{"formula": "CSi7", "sg": "Pm", "xc": "GFN1-xTB (tight binding)", "density of electronic states g(E) within roughly 0.2 eV on either side of the Fermi level [states/eV per atom]": 0.041}